First-principles data

crystal & symmetry & case & method & remark & minimum eigenvalue of the elastic dipole tensor P(q = -1), electron chemical potential at the VBM (positive for a defect that expands the host) [eV] & middle eigenvalue of the elastic dipole tensor, charge state -1, E$_F$ at the valence band maximum (positive for lattice expansion) [eV] & elastic dipole tensor, max. principal value (q = -1, E$_F$ at VBM, > 0 for expansion) [eV] \\
\hline
4H-SiC & P63mc & Be on Si's site next to interstitial H, in its lowest form at each charge & DD-r2SCAN & not checked against measurements & -0.5 & -0.5 & 13.6 \\